Simulation summary

amorphous InGaZnO4 (cooled at 3 K/ps), O atom (bonded to 1 In and 2 Ga; 2.92 Å from the defect) at an O vacancy holding two H (charge +2; as one H on metal and a hydroxyl; the missing O was bonded to 1 In, 1 Ga and 1 Zn; nearest metals In at 2.0 Å, Ga at 2.0 Å, Zn at 2.5 Å, Zn at 2.9 Å and Ga at 2.9 Å) by HSE06 on r2SCAN geometries (remark: such values missed their lab check; a learned potential made the glass) -> C_Q(¹⁷O) 5.21 MHz